{"formula": "adsorbate-free Pt(111)", "case": "adsorbed product of the step WCl5 → WCl4* + Cl*, surface coverage 0.94 nm⁻²", "xc": "r2SCAN on r2SCAN+rVV10 geometries", "remark": "the program warned about the relaxation's electronic state; the product may have lower forms", "Φ (with adsorbate) [eV]": 5.68}
{"formula": "adsorbate-free Cu(110)", "case": "adsorbed product of the step ZnEt2 → ZnEt* + Et*, surface coverage 0.93 nm⁻²", "xc": "r2SCAN on r2SCAN+rVV10 geometries", "remark": "the product may have lower forms", "Φ (with adsorbate) [eV]": 4.37}
{"formula": "fully oxygen-covered TiN(111), with the O adatoms extending the N sublattice and a third of them carrying H", "case": "intact adsorbed CF2, surface coverage 1.08 nm⁻²", "xc": "r2SCAN on r2SCAN+rVV10 geometries", "remark": "an idealized termination; at best metastable, as a reacted form is lower", "Φ (with adsorbate) [eV]": 4.03}
{"formula": "bare Ir(111)", "case": "intact adsorbed SiMe3(OH), coverage 0.98 per nm²", "xc": "r2SCAN on r2SCAN+rVV10 geometries", "Φ (with adsorbate) [eV]": 4.38}
{"formula": "adsorbate-free Mo(110)", "case": "reacted SiMeCl3 (split into CH3Si (on Mo) and 3 × Cl (on Mo)), surface coverage 0.89 nm⁻²", "xc": "r2SCAN on r2SCAN+rVV10 geometries", "remark": "other products may be lower", "Φ (with adsorbate) [eV]": 4.21}
{"formula": "Ru(0001)-p(2×2)-O (θ = 1/4, hcp sites)", "case": "intact adsorbed CH2F2, surface coverage 0.99 nm⁻²", "xc": "r2SCAN on r2SCAN+rVV10 geometries", "Φ (with adsorbate) [eV]": 5.06}